Computed values

tetragonal CdBeGe$_{2}$As$_{4}$ [I$\bar{4}$]
functional: PET-MAD-S 1.6 (machine-learned potential)
transverse speed of sound in a polycrystal: 2.662 km/s
elastic Debye temperature: 312.1 K

La2CoIr3 [R-3m]
functional: MACE-MPA-0 (machine-learned potential)
transverse speed of sound in a polycrystal: 1.655 km/s
elastic Debye temperature: 209.8 K

orthorhombic AlAgTeSe [I2$_{1}$2$_{1}$2$_{1}$]
functional: PET-OMat-S+D3(BJ) (machine-learned potential)
transverse speed of sound in a polycrystal: 1.621 km/s
elastic Debye temperature: 181.6 K

BaSrPdAg3Ga4 [I212121]
functional: PET-MAD-S 1.6 (machine-learned potential)
transverse speed of sound in a polycrystal: 1.722 km/s
elastic Debye temperature: 205.2 K